Calculated properties

Ge(110), with one H on each top Ge atom, etch step (*Ge)(*GeH)2Ge• + CH3F(g) → (*Ge)(*GeH)2GeF + CH3(g) (the dangling bond taking F from CH3F), 1.36 nm² cell by HSE06-D3(BJ)//r2SCAN+rVV10 with a ωB97M-V cluster correction (remark: r2SCAN+rVV10 missed its lab check on barriers; semilocal DFT tends to lower or remove radicals' barriers) => activation barrier (from the adsorbed state) 1.34 eV, transition-state energy (relative to the separated reactants) 1.19 eV, reverse barrier (from the adsorbed products) 1.27 eV, overall barrier (largest rise from any state to a later one, desorption included) 1.34 eV
β-Si3N4(0001) functionalized with 6.0 NH2 and 6.0 NH per square nanometer, reaction N-H* + In(NMe2)3 → N-In(NMe2)2* + HNMe2 (first ligand exchange), 1.50 nm² surface cell by HSE06-D3(BJ)//r2SCAN+rVV10 => lowest unoccupied level of the slab (after the step, with any gaseous product gone, relative to vacuum) -1.02 eV